[r²SCAN] SmPt₂Ge₂ (P4/nmm): imaginary part of the interband dielectric function at 0.5 eV = 52, imaginary part of the interband dielectric function at 0.75 eV = 41, imaginary part of the interband dielectric function at 1 eV = 32, imaginary part of the interband dielectric function at 1.25 eV = 23, imaginary part of the interband dielectric function at 1.5 eV = 19, imaginary part of the interband dielectric function at 2 eV = 12
[r²SCAN] Sc₃HfZn₂ (P4/mmm): imaginary part of the interband dielectric function at 3 eV = 11, imaginary part of the interband dielectric function at 5 eV = 5.9
[r²SCAN] Mg₂ZrRh₃ (P3̄m1): imaginary part of the interband dielectric function at 0.5 eV = 29, imaginary part of the interband dielectric function at 0.75 eV = 63, imaginary part of the interband dielectric function at 1 eV = 42, imaginary part of the interband dielectric function at 1.25 eV = 30, imaginary part of the interband dielectric function at 1.5 eV = 24, imaginary part of the interband dielectric function at 2 eV = 17
[r²SCAN] HfZrCu (P4/mmm): imaginary part of the interband dielectric function at 0.5 eV = 66, imaginary part of the interband dielectric function at 0.75 eV = 48, imaginary part of the interband dielectric function at 1 eV = 38, imaginary part of the interband dielectric function at 1.25 eV = 31, imaginary part of the interband dielectric function at 1.5 eV = 29, imaginary part of the interband dielectric function at 2 eV = 20
[r²SCAN] Ti₃CSe (Cmcm): imaginary part of the interband dielectric function at 0.5 eV = 72, imaginary part of the interband dielectric function at 0.75 eV = 65, imaginary part of the interband dielectric function at 1 eV = 47, imaginary part of the interband dielectric function at 1.25 eV = 32, imaginary part of the interband dielectric function at 1.5 eV = 25, imaginary part of the interband dielectric function at 2 eV = 18
[r²SCAN] Cu6AuAl2 (P-1): imaginary part of the interband dielectric function at 3 eV = 11, imaginary part of the interband dielectric function at 5 eV = 6.2
[r²SCAN] LaYGa₆ (P4/mmm): imaginary part of the interband dielectric function at 0.5 eV = 73, imaginary part of the interband dielectric function at 0.75 eV = 31, imaginary part of the interband dielectric function at 1 eV = 34, imaginary part of the interband dielectric function at 1.25 eV = 43, imaginary part of the interband dielectric function at 1.5 eV = 40, imaginary part of the interband dielectric function at 2 eV = 31
[r²SCAN] V₂PtGe (P4/mmm): imaginary part of the interband dielectric function at 0.5 eV = 45, imaginary part of the interband dielectric function at 0.75 eV = 36, imaginary part of the interband dielectric function at 1 eV = 39, imaginary part of the interband dielectric function at 1.25 eV = 31, imaginary part of the interband dielectric function at 1.5 eV = 25, imaginary part of the interband dielectric function at 2 eV = 20